formula & space group & system & functional & remark & result \\
\hline
cyclo[CH(CH$_{2}$CH$_{3}$)CH$_{2}$CH$_{2}$CH$_{2}$CH$_{2}$]* + * → cyclo[C(CH$_{2}$CH$_{3}$)CH$_{2}$CH$_{2}$CH$_{2}$CH$_{2}$]* + H* over Co(0001) & - & - & RPBE//rev-vdW-DF2 & - & transition-state energy relative to the gas-phase reactant 2.09 eV \\
clean Si(001)-(2×1) & - & reaction Si3H8(g) → SiH(SiH3)2* + H* (dissociative adsorption) at the two atoms of one dimer (bare Ge and bare Ge), slab model with a 2.36 nm² lateral cell & HSE06-D3(BJ)//r2SCAN+rVV10 & r2SCAN+rVV10 missed its lab check on barriers & energy barrier measured from the adsorbed state 0.55 eV; apparent barrier referenced to separated reactants -0.49 eV; barrier for the reverse reaction 1.99 eV; ΔE‡_overall, largest rise from any state to a subsequent one 0.55 eV \\
gaseous PH2F⁺ & - & doublet, cation of: fluorophosphine & ωB97X-D3(BJ) & - & zero-point energy 0.542 eV \\
hafnium dioxide & - & O primary knock-on atom (PKA), monoclinic baddeleyite structure, axes a < b < c, β = 99°, bonded to 3 Hf, 192-atom cell at 0 K, kicked along [0.79 -1 0.68], 33° from pointing at a bonded neighbour, on a line that passes 1.0 Å from the O atom 2.6 Å ahead & r2SCAN molecular dynamics & - & greatest distance of the primary recoil atom from its original site for an initial kinetic energy of 29.7 eV 5.45 angstrom \\
CHCCC* → CHC* + C2* on Ru(0001) & - & - & rev-vdW-DF2 & - & C–C separation in the transition state of the bond undergoing scission 1.91 angstrom; magnitude of the imaginary frequency at the transition state in the rigid-slab approximation 330 cm^-1; net atomic Bader charges summed over the adsorbate in the transition state -1.45 e; E$_{ZPE}$(TS) − E$_{ZPE}$(IS) -0.07 eV \\
gas-phase reaction Ge(SiH3)Cl3 → GeCl3 + SiH3 & - & - & a collision-limit estimate on PBE0-D3(BJ) & not checked against measurements & common logarithm of an upper bound on the high-pressure-limit rate constant in s⁻¹ at 200 °C -12.9; common logarithm of an upper bound on the high-pressure-limit rate constant in s⁻¹ at 300 °C -7.4; common logarithm of an upper bound on the high-pressure-limit rate constant in s⁻¹ at 400 °C -3.6 \\
diamond cubic elemental silicon & Fd$\bar{3}$m, No. 227 & Te–vacancy pair, charge +1, spin 1/2, about Cs symmetry, nucleus: Si with 4 Si at 2.36 Å, 3.81 Å from the atom with the most spin & HSE06 & the isotropic part lacks core polarization & Fermi-contact hyperfine coupling a for silicon-29 -24.7 MHz; anisotropic HF interaction constant b for ²⁹Si (defined by A∥ = a + 2b) -4.76 MHz \\
beta-Si$_{3}$N$_{4}$ (0001) surface, 6.0 NH$_{2}$/nm² + 6.0 NH/nm² & - & reaction N-H* + ZrCp(NMe2)3 → N-Zr(C5H5)(NMe2)2* + HNMe2 (first ligand exchange), slab model with a 1.50 nm² lateral cell & ωB97M-V//r2SCAN+rVV10 & r2SCAN+rVV10 missed its lab check on barriers & energy barrier measured from the adsorbed state 1.12 eV; apparent barrier referenced to separated reactants 0.16 eV; barrier for the back reaction of the adsorbed products 0.44 eV \\
hexagonal lanthanum(III) oxide & P$\bar{3}$m1, No. 164 & Zn replacing La, μ$_{tot}$(q = -2) = 1 μB, μ$_{tot}$(q = -3) = 0 μB & DD-r2SCAN & one charge is never the lowest (negative U) & mass-weighted lattice relaxation ΔQ between the -2 and -3 charge states 5.03 amu^½ Å; largest atomic displacement between the -2 and -3 charge states 0.48 angstrom \\
Co-substituted m-phase Hf$_{0.5}$Zr$_{0.5}$O$_{2}$ (P21/c) with a Co cation fraction of 9.38% and a compensating O-vacancy fraction of 4.69% & - & 0 GPa, Zr$_{15}$Hf$_{14}$Co$_{3}$O$_{61}$ quasirandom supercell, single configuration & HSE06 & not checked against measurements & smallest pseudocubic lattice constant 5.144 angstrom; b$_{pc}$ (a$_{pc}$ ≤ b$_{pc}$ ≤ c$_{pc}$) 5.145 angstrom; longest pseudocubic lattice constant 5.299 angstrom \\
orthorhombic LiCa$_{2}$Si$_{3}$ & Pnnm, No. 58 & r²SCAN geometry, c < a < b setting & r2SCAN & - & ρ₀λ product along a (constant mean free path approximation) 68.7 ×10⁻¹⁶ Ω m²; (ρ₀λ)_b, constant mean free path 699 ×10⁻¹⁶ Ω m²; resistivity–mean free path product for transport along c, constant-λ approximation 18.6 ×10⁻¹⁶ Ω m²; ratio λ/⟨σ⟩ of mean free path to direction-averaged conductivity (constant λ) 42.9 ×10⁻¹⁶ Ω m² \\
glassy InGaZnO$_{4}$ & - & In atom (neighbours O at 2.07, 2.13, 2.14, 2.17 and 2.34 Å; nearest metal Ga at 3.28 Å; 5.01 Å from the defect) at an O vacancy (charge +1; the missing O was bonded to 1 In and 3 Zn; nearest metals Zn at 1.9 Å, Zn at 2.1 Å, In at 2.1 Å, Zn at 2.5 Å and Ga at 3.3 Å) & r2SCAN & a learned potential made the glass; it may ionize in a larger cell; this form is never the stable one in HSE06 & s-orbital spin population in the atom's PAW sphere 0.005 electrons; spin-up minus spin-down p occupancy of the atom's PAW sphere 0.002 electrons; d contribution to the atomic spin moment inside the PAW sphere 0.000 electrons \\
gas-phase reaction Ge(NEt2)4 + HF → GeF(NEt2)3 + HNEt2 & - & - & transition-state theory on r2SCAN-D4//PBE0-D3(BJ) & not checked against measurements; the reactants first form a complex; the barrier from the reactants' complex may be much higher & log10 of the effective first-order rate constant in s⁻¹ for 100 Pa of coreactant at 200 °C 2.8; log10 of the effective first-order rate constant in s⁻¹ for 100 Pa of coreactant at 300 °C 2.6; log10 of the effective first-order rate constant in s⁻¹ for 100 Pa of coreactant at 400 °C 2.5 \\
the gas-phase reaction PdCl2(cod) → PdCl2 + cod & - & cod: 1,5-cyclooctadiene & CCSD(T)//PBE0-D3(BJ) & not checked against measurements; spin-orbit coupling is treated only roughly; a large T1 diagnostic & bond dissociation energy at 298 K (as an enthalpy) 305.0 kJ mol⁻¹ \\
zinc-blende ZnS(110), with one H2S for each top Zn, a third of them split into SH and H & - & surface S atom (bonded to H and 3 Zn; 2.2 Å below the surface's top heavy atom; one of 2 alike) & HSE06 ΔSCF on r2SCAN+rVV10 geometries & its lab check passed, but had no case like this; the surface is metastable, as it has a lower form & S 2p3/2 XPS binding energy on the vacuum scale with single-line experimental calibration 167.70 eV; S 2p3/2 core-level shift with respect to the substrate line 1.34 eV \\
gaseous CuCp(C2H4) & - & - & PBE0-D3(BJ) & - & electric dipole moment 2.05 D; highest occupied molecular orbital (HOMO) energy -5.83 eV; calculated frontier orbital energy gap 5.08 eV; ZPE correction to the electronic energy 359.5 kJ mol⁻¹; molar entropy under standard conditions of pressure, 298 K 388 J/(mol K); harmonic wavenumber of the strongest infrared band 790 cm^-1 \\